First-principles data

[r²SCAN ΔSCF on r²SCAN+rVV10 geometries] HfO2(-111) (monoclinic, clean surface), surface Hf atom (bonded to 6 O, and to N of the adsorbate; 1.1 Å below the adsorbate-free surface's top heavy atom) beside intact adsorbed NF3, coverage = 0.76/nm2 (remark: its lab check passed, but had no case like this; its calibration, in a metal, may not carry over; at best metastable, as a reacted form is lower; less sure for a transition metal in a compound): Hf 4f7/2 core ionization energy (relative to the vacuum level of the surface with no adsorbate, calibrated using one experimental peak) = 21.83 eV